| formula | space group | case | method | remark | result |
|---|---|---|---|---|---|
| Na2PbMnBr6 (sodium lead manganese bromide) | R3 | neutral sodium vacancy defect (Vac_Na) (site 1 of 2), 30-atom cell, μ_i = μ_i(pure element) | HSE06 | doubtful: it includes the strain energy of another functional's geometry | energy of formation 4.20 eV |
| Y5Co2Cu | Fmmm | neutral Cu-on-Co antisite, 32-atom cell | PBEsol | doubtful: it relaxed to a cell whose proportions differ from the given one's by over 8% | DOS within ~0.4 eV of E_F 1.083 states/eV per atom |
| Ca-Au-Bi compound CaAuBi | Cmc21 | - | optPBE-vdW | - | DOS within ~0.4 eV of E_F 0.237 states/eV per atom |
| CdZnS2 | - | (110) film, about 10 Å thick ({21-30} on the underlying hexagonal axes), with Te for the outermost S | r2SCAN | - | CBM depth below vacuum 4.01 eV |